Compound	Symmetry	Theory	Gravimetric heat capacity (T = 300 K) [J/(g K)]
B-vanadium pentoxide	-	r2SCAN	0.686
chalcopyrite ZnSiAs2	I-42d	r2SCAN	0.371